Relaxed structures from a DFT study of interstitial Zr at the Frank partial of vacancy type in Si (Fd-3m)

They can include metastable forms and reference structures, such as a clean host or a free molecule. Learned potentials proposed many of the starting structures, and made any amorphous part.

The defect in the dipole's cell (Si616Zr), relaxed in r2SCAN:
617
Lattice="21.269 -20.057 -2.2998 19.0102 20.057 1.6686 0 0 15.3992" pbc="T T T"
Si 34.019 -6.073 -0.57
Si 34.02 -3.676 -0.594
Si 36.251 -2.795 -0.598
Si 31.851 -7.1 -0.534
Si 22.968 -13.408 -0.355
Si 22.997 -11.063 -0.36
Si 29.704 -10.627 -0.439
Si 25.222 -10.218 -0.387
Si 25.242 -7.877 -0.386
Si 20.747 -7.284 -0.355
Si 27.417 -6.936 -0.421
Si 20.761 -4.971 -0.355
Si 27.447 -4.609 -0.409
Si 22.971 -4.193 -0.361
Si 29.459 -3.392 -0.438
Si 18.634 -1.132 -0.383
Si 18.404 -17.285 -0.329
Si 20.68 -16.533 -0.339
Si 20.712 -14.186 -0.335
Si 16.156 -13.314 -0.298
Si 16.187 -10.946 -0.293
Si 18.473 -10.333 -0.326
Si 18.504 -8.01 -0.336
Si 14.023 -6.861 -0.295
Si 14.045 -4.53 -0.332
Si 16.354 -4.16 -0.348
Si 22.891 -1.899 -0.308
Si 25.037 -1.074 -0.273
Si 11.756 -9.679 -0.196
Si 11.73 -7.295 -0.164
Si 25.019 1.194 -0.167
Si 7.347 -6.027 -0.087
Si 7.384 -3.617 -0.042
Si 9.658 -2.875 -0.048
Si 2.804 -0.377 0.049
Si 0.553 0.391 0.031
Si 7.308 0.438 0.134
Si 9.545 -0.349 0.244
Si 29.233 1.344 0.949
Si 30.853 -0.648 1.087
Si 13.201 -1.363 1.265
Si 33.112 -0.508 1.292
Si 39.683 -0.38 1.317
Si 37.432 0.387 1.302
Si 30.739 -6.452 1.432
Si 30.725 -4.074 1.408
Si 32.907 -2.966 1.362
Si 15.482 -1.137 1.42
Si 30.416 3.35 1.39
Si 32.811 3.649 1.371
Si 32.882 6.09 1.409
Si 26.353 -13.281 1.545
Si 26.379 -10.912 1.535
Si 28.567 -9.933 1.501
Si 28.599 -7.559 1.498
Si 24.118 -7.161 1.549
Si 26.335 -3.931 1.541
Si 19.666 -1.912 1.542
Si 15.452 1.126 1.518
Si 28.532 7.439 1.479
Si 28.507 9.809 1.513
Si 21.837 -17.291 1.584
Si 24.099 -16.498 1.576
Si 17.292 -14.125 1.617
Si 24.12 -14.139 1.567
Si 19.572 -13.427 1.594
Si 19.607 -11.087 1.594
Si 21.862 -10.326 1.57
Si 15.108 -10.071 1.64
Si 21.89 -7.991 1.568
Si 15.113 -7.728 1.625
Si 17.404 -7.228 1.59
Si 17.435 -4.931 1.576
Si 24.13 -4.828 1.566
Si 19.657 -4.217 1.569
Si 12.97 -3.645 1.591
Si 26.241 -1.611 1.646
Si 21.819 -1.141 1.591
Si 21.779 1.159 1.631
Si 17.561 1.948 1.585
Si 23.953 4.208 1.61
Si 26.248 4.61 1.552
Si 19.558 5.01 1.644
Si 26.254 6.947 1.567
Si 21.776 8.053 1.631
Si 21.789 10.372 1.639
Si 24.066 11.008 1.6
Si 24.082 13.366 1.62
Si 12.834 -10.61 1.711
Si 23.934 1.932 1.714
Si 17.362 4.225 1.665
Si 12.772 4.406 1.735
Si 19.542 7.317 1.661
Si 14.983 7.797 1.71
Si 15.013 10.156 1.72
Si 17.237 11.041 1.685
Si 17.265 13.394 1.692
Si 19.519 14.192 1.664
Si 19.546 16.541 1.678
Si 21.819 17.299 1.664
Si 8.404 -6.961 1.823
Si 10.654 -6.346 1.786
Si 10.663 -3.932 1.835
Si 12.796 6.78 1.755
Si 10.559 10.56 1.776
Si 3.962 -3.537 1.911
Si 6.236 -2.79 1.899
Si 3.978 2.798 1.95
Si 10.689 3.133 1.933
Si 6.217 3.651 1.939
Si 6.227 6.04 1.915
Si 8.409 7.031 1.882
Si 6.186 -0.382 2.034
Si 3.945 0.408 1.986
Si 10.568 0.671 2.226
Si 28.033 -0.158 2.326
Si 12.616 -0.12 3.132
Si 29.938 -1.094 3.223
Si 36.338 -0.407 3.241
Si 34.116 0.385 3.241
Si 34.034 -6.1 3.299
Si 34.046 -3.709 3.291
Si 36.268 -2.805 3.257
Si 33.984 2.808 3.282
Si 36.261 3.565 3.265
Si 29.707 -10.638 3.423
Si 31.873 -7.143 3.355
Si 27.46 -6.882 3.44
Si 29.629 -3.444 3.392
Si 16.488 -1.894 3.361
Si 14.231 1.58 3.431
Si 29.566 4.174 3.424
Si 29.587 6.543 3.423
Si 31.856 7.061 3.356
Si 18.408 -17.282 3.52
Si 20.684 -16.529 3.51
Si 20.717 -14.18 3.515
Si 22.975 -13.399 3.495
Si 23.007 -11.05 3.491
Si 18.471 -10.338 3.524
Si 25.237 -10.196 3.466
Si 18.495 -8.018 3.514
Si 25.269 -7.845 3.469
Si 20.735 -7.297 3.495
Si 20.736 -4.988 3.495
Si 14.044 -4.532 3.517
Si 27.488 -4.528 3.47
Si 16.353 -4.161 3.499
Si 22.939 -4.219 3.488
Si 22.83 -1.932 3.513
Si 18.636 -1.134 3.454
Si 24.961 -1.125 3.542
Si 18.588 1.166 3.5
Si 20.736 1.939 3.542
Si 27.3 3.703 3.494
Si 22.87 4.975 3.539
Si 22.88 7.275 3.547
Si 25.163 7.804 3.502
Si 25.16 10.148 3.511
Si 27.43 10.717 3.458
Si 16.168 -13.315 3.552
Si 16.188 -10.951 3.557
Si 14.021 -6.864 3.555
Si 13.974 3.861 3.633
Si 20.658 4.246 3.558
Si 16.161 4.816 3.6
Si 16.152 7.142 3.625
Si 18.374 7.999 3.59
Si 18.39 10.331 3.602
Si 20.64 11.11 3.569
Si 20.667 13.448 3.582
Si 16.118 14.131 3.623
Si 22.942 14.161 3.551
Si 16.135 16.495 3.621
Si 18.393 17.3 3.607
Si 11.752 -9.687 3.655
Si 11.729 -7.301 3.685
Si 24.921 1.142 3.651
Si 11.66 7.469 3.695
Si 11.696 9.854 3.699
Si 13.87 10.869 3.653
Si 13.895 13.245 3.652
Si 7.345 -6.026 3.763
Si 7.383 -3.615 3.807
Si 9.657 -2.874 3.802
Si 27.207 1.387 3.848
Si 9.552 6.303 3.807
Si 2.804 -0.376 3.899
Si 0.554 0.391 3.882
Si 7.356 2.871 3.867
Si 9.543 3.878 3.853
Si 7.307 0.44 3.985
Si 9.546 -0.346 4.095
Si 30.807 0.288 5.015
Si 13.205 -1.362 5.114
Si 33.02 -0.47 5.139
Si 32.918 -2.919 5.213
Si 39.701 -0.381 5.179
Si 37.46 0.389 5.173
Si 30.604 2.913 5.199
Si 32.869 3.659 5.226
Si 30.746 -6.437 5.3
Si 30.782 -4.043 5.305
Si 15.487 -1.136 5.267
Si 32.902 6.087 5.259
Si 21.837 -17.29 5.436
Si 24.098 -16.495 5.426
Si 24.122 -14.135 5.418
Si 19.577 -13.424 5.445
Si 26.355 -13.276 5.397
Si 19.61 -11.085 5.445
Si 26.383 -10.905 5.387
Si 21.864 -10.322 5.42
Si 28.57 -9.924 5.356
Si 21.89 -7.989 5.417
Si 28.61 -7.544 5.359
Si 17.396 -7.236 5.441
Si 24.118 -7.152 5.397
Si 17.424 -4.938 5.427
Si 24.121 -4.821 5.409
Si 19.644 -4.224 5.42
Si 26.312 -3.885 5.394
Si 12.97 -3.643 5.44
Si 19.65 -1.918 5.386
Si 21.8 -1.15 5.432
Si 15.446 1.128 5.353
Si 17.552 1.949 5.411
Si 26.226 4.591 5.419
Si 26.247 6.932 5.416
Si 28.522 7.438 5.358
Si 28.502 9.808 5.377
Si 24.062 11.012 5.439
Si 17.299 -14.123 5.47
Si 15.101 -10.083 5.489
Si 15.105 -7.738 5.474
Si 26.116 -1.58 5.508
Si 21.739 1.151 5.477
Si 17.359 4.226 5.509
Si 23.935 4.191 5.463
Si 19.555 5.011 5.485
Si 19.537 7.318 5.506
Si 21.771 8.055 5.474
Si 21.785 10.373 5.484
Si 17.236 11.041 5.535
Si 17.265 13.393 5.542
Si 24.079 13.369 5.464
Si 19.518 14.192 5.514
Si 19.546 16.541 5.527
Si 21.819 17.301 5.513
Si 12.826 -10.626 5.56
Si 10.654 -6.346 5.634
Si 23.888 1.912 5.554
Si 12.772 4.405 5.586
Si 12.796 6.78 5.607
Si 14.983 7.796 5.561
Si 15.012 10.155 5.573
Si 8.403 -6.956 5.673
Si 10.664 -3.931 5.683
Si 6.234 -2.787 5.749
Si 8.411 7.023 5.739
Si 10.57 10.531 5.652
Si 3.96 -3.535 5.761
Si 27.736 0.126 5.825
Si 3.942 0.408 5.839
Si 3.977 2.797 5.801
Si 10.69 3.134 5.784
Si 6.217 3.648 5.791
Si 6.227 6.036 5.769
Si 6.184 -0.38 5.884
Si 10.576 0.673 6.077
Si 29.728 -0.698 6.851
Si 12.628 -0.117 6.984
Si 34.034 -6.076 7.15
Si 34.047 -3.677 7.144
Si 29.595 -3.184 7.145
Si 36.273 -2.798 7.112
Si 36.323 -0.402 7.091
Si 34.097 0.397 7.072
Si 34.01 2.817 7.139
Si 36.278 3.568 7.124
Si 31.874 -7.121 7.219
Si 16.488 -1.897 7.213
Si 29.61 3.992 7.163
Si 29.608 6.424 7.223
Si 31.854 7.04 7.199
Si 22.979 -13.391 7.346
Si 23.014 -11.04 7.341
Si 29.709 -10.631 7.275
Si 25.244 -10.175 7.314
Si 25.281 -7.816 7.314
Si 20.731 -7.3 7.344
Si 27.473 -6.823 7.283
Si 20.729 -4.993 7.344
Si 27.509 -4.445 7.295
Si 16.347 -4.163 7.35
Si 22.929 -4.221 7.338
Si 18.636 -1.137 7.308
Si 18.542 1.162 7.339
Si 14.251 1.58 7.285
Si 27.303 3.705 7.341
Si 25.148 7.822 7.331
Si 27.426 10.722 7.309
Si 18.413 -17.28 7.379
Si 20.688 -16.527 7.365
Si 20.721 -14.177 7.367
Si 16.167 -13.316 7.402
Si 16.186 -10.953 7.407
Si 18.469 -10.339 7.373
Si 18.492 -8.02 7.363
Si 14.018 -6.866 7.403
Si 14.04 -4.534 7.366
Si 22.774 -1.938 7.375
Si 24.881 -1.117 7.417
Si 20.676 1.94 7.371
Si 20.641 4.247 7.405
Si 16.162 4.813 7.449
Si 22.851 4.976 7.384
Si 22.87 7.276 7.391
Si 18.374 7.997 7.44
Si 25.153 10.161 7.35
Si 20.639 11.109 7.417
Si 20.666 13.448 7.432
Si 22.94 14.163 7.398
Si 11.751 -9.689 7.5
Si 11.726 -7.303 7.533
Si 24.845 1.15 7.517
Si 13.976 3.859 7.483
Si 16.153 7.14 7.476
Si 18.389 10.33 7.453
Si 13.877 10.86 7.514
Si 13.906 13.234 7.52
Si 16.125 14.127 7.479
Si 16.144 16.491 7.481
Si 18.399 17.299 7.461
Si 7.344 -6.016 7.609
Si 27.122 1.408 7.639
Si 11.665 7.458 7.556
Si 11.705 9.838 7.57
Si 7.383 -3.61 7.655
Si 9.659 -2.872 7.65
Si 0.556 0.391 7.745
Si 7.357 2.869 7.719
Si 9.544 3.874 7.706
Si 9.554 6.298 7.663
Si 2.806 -0.377 7.757
Si 7.308 0.438 7.835
Si 9.548 -0.347 7.943
Si 30.707 0.358 8.835
Si 13.213 -1.361 8.966
Si 32.945 -0.429 8.955
Si 39.681 -0.379 9.034
Si 37.429 0.39 9.033
Si 30.712 -6.338 9.115
Si 30.719 -3.894 9.097
Si 32.896 -2.872 9.054
Si 15.495 -1.137 9.122
Si 30.592 2.92 9.06
Si 32.863 3.661 9.074
Si 32.901 6.085 9.108
Si 26.355 -13.268 9.245
Si 26.385 -10.893 9.234
Si 28.568 -9.902 9.199
Si 28.608 -7.512 9.198
Si 24.119 -7.144 9.243
Si 26.316 -3.866 9.234
Si 15.46 1.127 9.217
Si 26.212 4.662 9.22
Si 26.236 6.982 9.24
Si 28.535 7.396 9.161
Si 28.51 9.782 9.204
Si 21.837 -17.288 9.289
Si 24.099 -16.492 9.278
Si 17.296 -14.124 9.32
Si 24.124 -14.131 9.268
Si 19.575 -13.424 9.295
Si 19.61 -11.084 9.293
Si 21.865 -10.319 9.269
Si 15.102 -10.079 9.338
Si 21.892 -7.986 9.265
Si 15.105 -7.736 9.323
Si 17.396 -7.235 9.29
Si 17.422 -4.937 9.277
Si 24.126 -4.814 9.252
Si 19.641 -4.225 9.271
Si 12.973 -3.642 9.291
Si 19.643 -1.919 9.252
Si 26.094 -1.566 9.344
Si 21.788 -1.147 9.307
Si 21.644 1.152 9.311
Si 17.571 1.946 9.284
Si 23.924 4.207 9.306
Si 19.548 5.009 9.338
Si 21.769 8.053 9.324
Si 21.784 10.373 9.333
Si 24.057 11.02 9.283
Si 24.078 13.375 9.311
Si 12.827 -10.619 9.408
Si 23.762 1.935 9.37
Si 17.356 4.222 9.362
Si 12.777 4.398 9.439
Si 19.537 7.316 9.357
Si 14.987 7.792 9.416
Si 15.017 10.152 9.432
Si 17.24 11.039 9.39
Si 17.268 13.392 9.4
Si 19.52 14.191 9.368
Si 19.545 16.541 9.384
Si 21.819 17.299 9.367
Si 8.404 -6.951 9.511
Si 10.656 -6.342 9.482
Si 10.666 -3.928 9.533
Si 12.802 6.771 9.464
Si 10.569 10.544 9.508
Si 3.963 -3.539 9.613
Si 6.236 -2.789 9.6
Si 27.715 0.143 9.574
Si 10.693 3.129 9.635
Si 6.217 3.65 9.642
Si 6.227 6.04 9.619
Si 8.411 7.027 9.59
Si 6.188 -0.382 9.735
Si 3.949 0.409 9.69
Si 3.977 2.799 9.652
Si 10.574 0.669 9.927
Si 29.685 -0.611 10.737
Si 12.626 -0.119 10.833
Si 36.254 -0.394 10.941
Si 33.995 0.394 10.942
Si 31.843 -7.076 11.036
Si 34.011 -6.049 10.996
Si 33.998 -3.644 11.004
Si 29.57 -3.12 11.011
Si 36.241 -2.79 10.965
Si 33.992 2.816 10.99
Si 36.266 3.566 10.975
Si 29.599 4.03 11.009
Si 31.852 7.049 11.044
Si 29.707 -10.627 11.112
Si 27.472 -6.813 11.129
Si 27.512 -4.431 11.135
Si 16.495 -1.892 11.072
Si 14.248 1.576 11.137
Si 27.277 3.843 11.135
Si 29.602 6.449 11.063
Si 27.426 10.73 11.134
Si 18.4 -17.279 11.229
Si 20.68 -16.526 11.216
Si 20.718 -14.176 11.216
Si 22.977 -13.39 11.196
Si 23.013 -11.038 11.189
Si 18.471 -10.335 11.222
Si 25.243 -10.172 11.163
Si 18.495 -8.016 11.212
Si 25.282 -7.812 11.161
Si 20.734 -7.297 11.193
Si 20.733 -4.99 11.193
Si 14.047 -4.527 11.218
Si 16.355 -4.158 11.203
Si 22.934 -4.222 11.186
Si 22.808 -1.937 11.24
Si 18.643 -1.132 11.176
Si 18.575 1.167 11.221
Si 26.888 1.59 11.166
Si 22.847 4.982 11.233
Si 22.872 7.283 11.242
Si 25.143 7.85 11.17
Si 25.15 10.181 11.194
Si 16.165 -13.309 11.25
Si 16.189 -10.946 11.256
Si 11.757 -9.675 11.348
Si 14.025 -6.858 11.253
Si 24.922 -1.11 11.291
Si 24.684 1.152 11.317
Si 20.718 1.943 11.272
Si 13.979 3.854 11.337
Si 20.641 4.249 11.257
Si 16.165 4.81 11.303
Si 16.157 7.136 11.328
Si 18.378 7.994 11.293
Si 18.394 10.327 11.305
Si 20.643 11.107 11.269
Si 20.67 13.446 11.284
Si 16.121 14.133 11.332
Si 22.944 14.158 11.252
Si 16.134 16.498 11.341
Si 18.392 17.3 11.316
Si 11.732 -7.292 11.382
Si 11.666 7.46 11.404
Si 11.705 9.843 11.419
Si 13.873 10.872 11.364
Si 13.897 13.252 11.374
Si 7.347 -6.027 11.459
Si 7.385 -3.616 11.506
Si 9.659 -2.874 11.501
Si 9.556 6.297 11.51
Si 2.807 -0.378 11.603
Si 0.558 0.393 11.588
Si 7.358 2.868 11.568
Si 9.545 3.873 11.554
Si 7.31 0.438 11.685
Si 9.548 -0.348 11.794
Si 13.204 -1.362 12.816
Si 32.783 -0.393 12.838
Si 32.832 -2.848 12.925
Si 39.68 -0.379 12.868
Si 27.702 0.444 12.942
Si 30.467 0.425 12.862
Si 37.429 0.392 12.855
Si 30.568 2.971 12.907
Si 32.847 3.676 12.916
Si 28.569 -9.913 13.039
Si 28.6 -7.531 13.04
Si 30.698 -6.336 12.957
Si 30.666 -3.9 12.974
Si 15.484 -1.137 12.972
Si 26.186 4.727 13.043
Si 32.9 6.099 12.958
Si 28.523 7.468 12.98
Si 28.505 9.83 13.039
Si 21.837 -17.29 13.134
Si 24.099 -16.495 13.124
Si 24.122 -14.135 13.116
Si 19.57 -13.426 13.145
Si 26.354 -13.274 13.091
Si 19.608 -11.085 13.143
Si 26.382 -10.901 13.08
Si 21.863 -10.32 13.118
Si 21.894 -7.984 13.113
Si 17.408 -7.223 13.141
Si 24.122 -7.144 13.093
Si 17.438 -4.926 13.129
Si 24.14 -4.808 13.098
Si 19.66 -4.213 13.124
Si 26.334 -3.866 13.083
Si 12.972 -3.643 13.141
Si 19.674 -1.907 13.111
Si 15.454 1.126 13.07
Si 17.562 1.948 13.14
Si 26.232 7.033 13.084
Si 24.065 11.01 13.145
Si 17.288 -14.124 13.17
Si 15.116 -10.06 13.187
Si 15.118 -7.72 13.174
Si 26.226 -1.532 13.194
Si 21.828 -1.136 13.171
Si 21.751 1.168 13.212
Si 17.362 4.224 13.216
Si 23.923 4.215 13.154
Si 19.557 5.009 13.195
Si 19.541 7.316 13.211
Si 21.775 8.055 13.178
Si 21.789 10.373 13.186
Si 17.241 11.039 13.238
Si 17.269 13.392 13.247
Si 24.082 13.367 13.168
Si 19.522 14.19 13.217
Si 19.548 16.54 13.232
Si 21.821 17.298 13.216
Si 12.843 -10.591 13.259
Si 10.655 -6.345 13.334
Si 23.9 1.939 13.315
Si 12.776 4.397 13.288
Si 12.803 6.77 13.31
Si 14.987 7.792 13.262
Si 15.018 10.151 13.275
Si 10.555 10.574 13.336
Si 8.405 -6.959 13.369
Si 10.664 -3.931 13.384
Si 6.237 -2.792 13.45
Si 8.411 7.03 13.432
Si 3.964 -3.54 13.463
Si 3.948 0.408 13.537
Si 3.979 2.798 13.5
Si 10.691 3.129 13.485
Si 6.218 3.651 13.489
Si 6.228 6.041 13.465
Si 6.187 -0.383 13.584
Si 10.572 0.67 13.777
Si 12.621 -0.119 14.684
Si 34.038 0.387 14.721
Zr 28.885 -0.738 14.796
Si 36.286 -0.397 14.764
Si 33.965 2.81 14.834
Si 36.248 3.565 14.829
Si 29.587 4.245 14.773
Si 16.487 -1.893 14.917
Si 27.295 3.924 14.923
Si 29.6 6.595 14.886
Si 31.87 7.085 14.892
Si 14.242 1.578 14.989
Si 27.281 1.631 14.955
Si 27.43 10.72 14.998
Si 18.575 1.166 15.067
Si 20.718 1.942 15.12
Si 20.654 4.249 15.114
Si 22.864 4.982 15.093
Si 22.878 7.282 15.097
Si 25.158 7.821 15.053
Si 18.378 7.996 15.143
Si 25.158 10.16 15.063
Si 20.644 11.107 15.12
Si 20.67 13.446 15.134
Si 22.945 14.157 15.104
Si 13.978 3.857 15.186
Si 16.164 4.813 15.153
Si 16.156 7.139 15.177
Si 11.661 7.467 15.242
Si 11.698 9.852 15.246
Si 18.394 10.328 15.155
Si 13.871 10.87 15.202
Si 13.894 13.247 15.202
Si 16.117 14.133 15.173
Si 16.132 16.498 15.176
Si 18.391 17.3 15.158
Si 7.357 2.87 15.417
Si 9.543 3.877 15.402
Si 9.553 6.302 15.355
